- α-cristobalite SiO2(101) with 4.9 NH2 per nm², etch step (*O)3Si(NH2) + H2O(g) → (*O)3Si(OH) + NH3(g) (H2O replacing NH2), 1.63 nm² cell: HSE06-D3(BJ)//r2SCAN+rVV10 with a CCSD(T) cluster correction (remark: r2SCAN+rVV10 missed its lab check on barriers; the surface is metastable, as it has a lower form) forward barrier from the adsorbed state 1.61 eV, E_TS (relative to separated reactants) 1.11 eV, ΔE‡_rev (adsorbed products → TS) 1.71 eV
- otherwise uncovered Si0.5Ge0.5(001)-2×1, commensurate with the silicon lattice at −2.0% strain, reaction Ge2H5* → GeH2* + GeH3* (decomposition of an adsorbed fragment; the group's GeH3 moves to a surface Si atom that is three or more bonds from its site, and its Ge atom bonds to a surface Ge atom that is two bonds from its site) at the two atoms of one dimer (Si-Ge2H5 and Si-H), 2.36 nm² cell: HSE06-D3(BJ)//r2SCAN+rVV10 (remark: r2SCAN+rVV10 missed its lab check on barriers; a bare dimer is flat rather than buckled in some state; a state with two lone dangling bonds may have a lower, spin-polarized form; one random arrangement of the alloy; other bonds change too; the forward barrier counts from a state in which a bond has already changed; the surface rearranged as it relaxed) energy barrier measured from the start of the path 1.59 eV, ΔE‡_rev (referenced to an intermediate) 0.59 eV
- (0001)-oriented beta-Si3N4 with surface concentrations of 6.0 NH2/nm2 and 6.0 NH/nm2, reaction N-H* + BEt3 → N-BEt2* + C2H6 (first ligand exchange), 1.50 nm² cell: HSE06-D3(BJ)//r2SCAN+rVV10 (remark: r2SCAN+rVV10 missed its lab check on barriers) forward barrier from the adsorbed state 1.58 eV, energy of the transition state with respect to the infinitely separated reactants 0.53 eV, ΔE‡_rev (adsorbed products → TS) 2.33 eV, effective activation barrier E_eff (maximum height of any state above any preceding state, desorption included) 1.58 eV
- hydroxylated monoclinic HfO2(-111), with 2.3 terminal OH, 2.3 bridging OH and 2.3 H2O per nm², reaction O-H* + AlCl3 → O-AlCl2* + HCl (first ligand exchange), 1.31 nm² cell: RPBE//r2SCAN+rVV10 (remark: r2SCAN+rVV10 missed its lab check on barriers; other bonds change too) forward barrier from the adsorbed state 0.48 eV, energy of the transition state with respect to the infinitely separated reactants -0.48 eV, ΔE‡_rev (adsorbed products → TS) 0.58 eV, effective activation barrier E_eff (maximum height of any state above any preceding state, desorption included) 0.48 eV
- hydroxylated α-Al2O3(0001), with 15.3 bridging OH per nm², reaction O-H* + BMe3 → O-BMe2* + CH4 (first ligand exchange), 1.37 nm² cell: rev-vdW-DF2//r2SCAN+rVV10 (remark: r2SCAN+rVV10 missed its lab check on barriers) forward barrier from the adsorbed state 1.32 eV, energy of the transition state with respect to the infinitely separated reactants 0.84 eV, ΔE‡_rev (adsorbed products → TS) 2.26 eV, effective activation barrier E_eff (maximum height of any state above any preceding state, desorption included) 1.32 eV
- H-covered 4H-SiC(11-20), reaction Al(CH3)3(g) + H* → Al(CH3)2* + CH4(g) (exchange with a surface group; the two bonds swap partners) at a surface Si atom, 1.07 nm² cell: rev-vdW-DF2//r2SCAN+rVV10 (remark: not checked against measurements) forward barrier from the adsorbed state 1.57 eV, energy of the transition state with respect to the infinitely separated reactants 0.94 eV, ΔE‡_rev (adsorbed products → TS) 1.36 eV, effective activation barrier E_eff (maximum height of any state above any preceding state, desorption included) 1.57 eV
- Ge(111):H (1 H per top Ge), etch step (*Ge)SiI3 + H(g) → *Ge• + SiHI3(g) (H• breaking the last Si-Ge back bond, from the Si side), 1.25 nm² cell: HSE06-D3(BJ)//r2SCAN+rVV10 (remark: this method missed its lab check on barriers; a lower path may exist; a state is metallic, and so sensitive to the k-mesh; any barrier to the etchant's arrival is left out; for an etchant aimed at that atom, though a free one may go elsewhere; its electronic state is in doubt; semilocal DFT tends to lower or remove radicals' barriers) activation energy E_a referenced to the path's starting point -0.02 eV
- MgF2(110), ligand transfer F* + SiCl4 → Cl* + SiFCl3, which hands Cl to a top Mg atom (originally bonded to 5 F), 1.58 nm² cell: RPBE//r2SCAN+rVV10 (remark: r2SCAN+rVV10 missed its lab check on barriers) activation energy E_a, referenced to the adsorbed state 0.82 eV, E_TS relative to the separated reactants 1.05 eV, barrier for the reverse step, starting from the adsorbed products 0.17 eV
- bare GaAs(110), reaction WF6 → WF5* + F* (dissociative adsorption), 1.35 nm² cell: rev-vdW-DF2//r2SCAN+rVV10 (remark: r2SCAN+rVV10 missed its lab check on barriers) E_a (relative to the adsorbed state) 0.69 eV, TS energy vs. separated reactants 0.39 eV, activation energy for the back reaction 0.60 eV, overall kinetic barrier (largest cumulative energy climb between any state and a later one) 0.69 eV
- clean r-SnO2(110), reaction Hf(NMe2)4 → Hf(NMe2)3* + NMe2* (dissociative adsorption), 1.29 nm² cell: HSE06-D3(BJ)//r2SCAN+rVV10 (remark: r2SCAN+rVV10 missed its lab check on barriers; a higher saddle may lie on the way; an electron probably moves on adsorption; charge probably enters the slab's conduction band, so it's sensitive to the k-mesh and method; its electronic state is in doubt; sensitive to the slab's thickness; the saddle covers only a later part of the step; the surface has already gained unpaired spins) E_a (relative to the adsorbed state) 0.97 eV
- 5-coordinate surface site on α-AlF3(01-12), ligand transfer F* + Al(C2H5)3 → C2H5* + AlF(C2H5)2, which hands C2H5 to a top Al atom (originally bonded to 5 F), 1.92 nm² cell: RPBE//r2SCAN+rVV10 (remark: r2SCAN+rVV10 missed its lab check on barriers; a higher saddle may lie on the way; a lower path may exist) activation energy E_a, referenced to the adsorbed state 0.96 eV, E_TS relative to the separated reactants 0.61 eV, reverse reaction barrier with an intermediate as the initial state 0.23 eV
- clean (100) surface of TiN, reaction Zr(NMe2)4 → Zr(NMe2)3* + NMe2* (dissociative adsorption), 1.16 nm² cell: r2SCAN+rVV10 (remark: this method missed its lab check on barriers; crowded by its periodic images; its electronic state is in doubt) E_a (relative to the adsorbed state) 1.15 eV, TS energy vs. separated reactants -2.04 eV, activation energy for the back reaction 0.61 eV, overall kinetic barrier (largest cumulative energy climb between any state and a later one) 1.15 eV
- AlN with an amorphous structure, reaction Al-N + CH3OH → Al-OCH3 + H-N of one molecule with one Al-N bond, at one 1.9 Å bond picked for a low transition state, with the attacked Al bonded to 4 N, and the leaving N to 5 Al at angles of 85°, 96°, 104° and 133° to the bond: r2SCAN on r2SCAN+rVV10 geometries (remark: barely checked against measurements; a learned potential made the glass; other bonds change too; probably about 0.2 eV too low, to judge by coupled cluster on molecules; the search is unsure in glasses with a metal; includes the molecule's move from another atom, where it may react more easily; next to no barrier is left with zero-point energy; the attacked bond doesn't fully break) ΔE‡ relative to the molecule's lowest minimum beside the bond 0.01 eV
- organosilicate glass (SiCOH) with CH2 as a quarter of its bridges (modelled as Si32C16O48H32), reaction Si-O + H2S → Si-SH + H-O of one molecule with one Si-O bond, at the bond with the lowest transition state found: rev-vdW-DF2 on r2SCAN+rVV10 geometries (remark: barely checked against measurements; the glass is a bond-switching model; probably about 0.2 eV too low, to judge by coupled cluster on molecules) ΔE‡ relative to the molecule's lowest minimum beside the bond 1.39 eV
- GaP(110), otherwise clean, reaction H2(g) + CH3* → H* + CH4(g) (exchange with a surface group; the molecule's H atom bonds to the surface group's C atom, and the rest of the molecule stays on the surface) at a surface Ga atom, a neighbouring P bears H, 1.25 nm² cell: RPBE//r2SCAN+rVV10 (remark: not checked against measurements; a state may be no true minimum) forward barrier from the adsorbed state 1.43 eV, effective activation barrier E_eff (maximum height of any state above any preceding state, desorption included) 1.49 eV
- Pt(111) surface, no adsorbates or surface termination groups, reaction SiH3* → SiH2* + H* (further dissociation; following SiH4 → SiH3* + H*; the grafted Si is bonded to one Pt of the surface), 1.07 nm² cell: r2SCAN+rVV10 (remark: not checked against measurements; no saddle was found) energy barrier measured from the start of the path 0.00 eV
- clean InP(111)A-2×2, reaction H2S(g) → SH* + H* (dissociative adsorption; SH goes to the In atom and H to the P atom) at two bonded surface atoms (bare In and bare P), 1.80 nm² cell: rev-vdW-DF2//r2SCAN+rVV10 (remark: r2SCAN+rVV10 missed its lab check on barriers) E_a (relative to the adsorbed state) 0.44 eV, TS energy vs. separated reactants 0.08 eV, activation energy for the back reaction 0.90 eV
- InGaZnO4 with an amorphous structure, reaction Ga-O + CH3OH → Ga-OCH3 + H-O of one molecule with one Ga-O bond, at the bond with the lowest transition state found: r2SCAN+rVV10 (remark: barely checked against measurements; a learned potential made the glass; probably about 0.2 eV too low, to judge by coupled cluster on molecules; the search is unsure in glasses with a metal; the molecule may have easier ways to react; includes the molecule's move from another atom, where it may react more easily) ΔE‡ relative to the molecule's lowest minimum beside the bond 0.20 eV
- amorphous Si2N2O surface bearing 1.7 NH2 groups, 3.4 OH groups and 3.4 NH groups per square nanometer, etch step (*N)(*O)2Si(OH) + H2O(g) + H2O(g) → (*N)(*O)Si(OH)2 + *OH + H2O(g) (H2O breaking the Si-O back bond, with a second H2O as the proton's relay), at the Si that starts bonded to O at 1.62, O at 1.63, O at 1.63 and N at 1.71 Å, whose 1.63 Å bond breaks, 1.18 nm² cell: rev-vdW-DF2//r2SCAN+rVV10 (remark: r2SCAN+rVV10 missed its lab check on barriers; its edge-sharing tetrahedra may be unusually reactive; one patch of a glass that a learned potential made; one site of one small amorphous model; the surface is metastable, as it has a lower form) forward barrier from the adsorbed state 1.05 eV, E_TS (relative to separated reactants) -0.44 eV, ΔE‡_rev (adsorbed products → TS) 0.51 eV
- hydroxylated bixbyite In2O3(111) with 3.4 bridging OH/nm², reaction O-InMe2* + OH → O-InMe(OH)* + Me (ligand's substitution by a radical; following O-H* + InMe3 → O-InMe2* + CH4; the grafted In is bonded to one O and one OH of the surface), 1.78 nm² cell: RPBE//r2SCAN+rVV10 (remark: not checked against measurements; a barrierless path may exist; a lower path may exist; the surface has already gained unpaired spins) E_a (relative to the adsorbed state) 0.08 eV
- amorphous-state GaF3, ligand transfer F* + TiCl4 → Cl* + TiFCl3, which hands Cl to a top Ga atom (originally bonded to 5 F), 1.39 nm² cell: HSE06-D3(BJ)//r2SCAN+rVV10 (remark: r2SCAN+rVV10 missed its lab check on barriers; a higher saddle may lie on the way; a ligand has nearly transferred in the adsorbed state; a lower path may exist; one site of one small amorphous model; the barrier may be largely the molecule's release from another site; the saddle may be that of another motion) activation energy E_a, referenced to the adsorbed state 0.16 eV
- Si(110):H (1 H per top Si), etch step (*Si)SiF3 + HF(g) + NH3(g) → *SiH + NH3(g) + SiF4(g) (HF breaking the last Si-Si back bond, with NH3 as the proton's relay; once the site has reacted with 2 HF), 1.25 nm² cell: HSE06-D3(BJ)//r2SCAN+rVV10 with a CCSD(T) cluster correction (remark: r2SCAN+rVV10 missed its lab check on barriers) forward barrier from the adsorbed state 0.61 eV
- hydroxylated (0001) surface of hexagonal La2O3 with 10.0 OH groups per nm², reaction O-H* + O-Zr(C5H5)(NMe2)2* → (O)2Zr(C5H5)(NMe2)* + HNMe2 (later ligand exchange; following O-H* + ZrCp(NMe2)3 → O-Zr(C5H5)(NMe2)2* + HNMe2; the grafted Zr is bonded to one O and one OH of the surface), 1.20 nm² cell: rev-vdW-DF2//r2SCAN+rVV10 (remark: r2SCAN+rVV10 missed its lab check on barriers; may be largely strain; other bonds change too) energy barrier measured from the start of the path 0.18 eV, ΔE‡_rev (adsorbed products) 0.40 eV
- otherwise bare GaN(11-20), reaction Cl* + H* → HCl(g) (recombinative desorption) at two bonded surface atoms (Ga-Cl and N-H), 1.14 nm² cell: HSE06-D3(BJ)//r2SCAN+rVV10 (remark: r2SCAN+rVV10 missed its lab check on barriers; other bonds change too; the saddle covers only part of the step) activation energy 2.09 eV, ΔE‡_rev (referenced to an intermediate) 2.09 eV, ΔE‡_overall, largest rise from any state to a subsequent one, desorption step included 2.49 eV
- Ta(110) surface, no adsorbates or surface termination groups, reaction Cl* + SiH3* → SiH3Cl (ligand's removal by a reducing agent's fragment; following SiH3Cl → SiH3* + Cl*; the grafted Si is bonded to four Ta of the surface), 1.23 nm² cell: rev-vdW-DF2//r2SCAN+rVV10 (remark: not checked against measurements; no saddle was found) activation energy 3.52 eV
- (100)-oriented LiF surface, ligand transfer F* + SiCl(CH3)3 → Cl* + SiF(CH3)3, which hands Cl to a top Li atom (originally bonded to 5 F), 1.18 nm² cell: ωB97M-V//r2SCAN+rVV10 (remark: r2SCAN+rVV10 missed its lab check on barriers) activation energy E_a, referenced to the adsorbed state 1.35 eV, E_TS relative to the separated reactants 1.00 eV, barrier for the reverse step, starting from the adsorbed products 0.57 eV
- clean InN(11-20), reaction Ga(CH3)3(g) → Ga(CH3)2* + CH3* (dissociative adsorption; Ga(CH3)2 goes to the N atom and CH3 to the In atom) at two bonded surface atoms (bare In and bare N), 1.40 nm² cell: rev-vdW-DF2//r2SCAN+rVV10 (remark: r2SCAN+rVV10 missed its lab check on barriers; a barrierless path may exist) E_a (relative to the adsorbed state) 0.15 eV, TS energy vs. separated reactants -1.36 eV, activation energy for the back reaction 0.50 eV
- otherwise H-passivated Ge(001)-2×1 surface, reaction B2H6(g) → BH3* + BH3(g) (dissociative adsorption; one BH3 stays on the Ge atom) at the two atoms of one dimer (bare Ge and bare P), 2.56 nm² cell: RPBE//r2SCAN+rVV10 (remark: r2SCAN+rVV10 missed its lab check on barriers; a lower path may exist; no saddle was found) E_a (relative to the adsorbed state) 1.20 eV
- (100)-oriented HfF4 surface, ligand transfer F* + Al(C2H5)3 → C2H5* + AlF(C2H5)2, which hands C2H5 to a top Hf atom (originally bonded to 6 F), 1.52 nm² cell: ωB97M-V//r2SCAN+rVV10 (remark: r2SCAN+rVV10 missed its lab check on barriers; a higher saddle may lie on the way) activation energy E_a, referenced to the adsorbed state 0.20 eV, E_TS relative to the separated reactants -1.55 eV, reverse reaction barrier with an intermediate as the initial state 0.49 eV, max_(i<j) (E_j − E_i) along the reaction path, including desorption 2.13 eV
- bare wurtzite ZnO(10-10), reaction SiCl3* → SiCl2* + Cl* (further dissociation; following Si2Cl6 → SiCl3* + SiCl3*; the grafted Si is bonded to one O of the surface; SiCl3 = trichlorosilyl), 1.34 nm² cell: r2SCAN+rVV10 (remark: not checked against measurements) activation energy 0.45 eV, activation energy for the back reaction 1.17 eV
- ZrO2(-111) (monoclinic phase, bare surface), etch step *OH + *OH → *O + H2O(g) (H2O forming from OH and a neighbouring OH; once the site has reacted with 2 HCl), 1.33 nm² cell: r2SCAN+rVV10 (remark: not checked against measurements; the initial surface may have a lower form) activation energy 1.52 eV, barrier for the reverse step, starting from the adsorbed products 0.70 eV
- clean tetragonal SrTiO3(001) with SrO as the outermost layer, etch step CCl4(g) → CCl3 (on 1 Sr) + Cl (on 2 Sr), where the CCl3 is held only through its Cl, with no bond from its C to the surface (CCl4 breaking its C-Cl bond), 1.21 nm² cell: rev-vdW-DF2//r2SCAN+rVV10 (remark: not checked against measurements; a structure isn't fully relaxed; the path was followed in a higher electronic state) activation energy E_a, referenced to the adsorbed state 1.07 eV, E_TS relative to the separated reactants 0.42 eV, energy barrier for the back reaction -0.08 eV, overall barrier height, max(E_j − E_i) for state j after state i 1.15 eV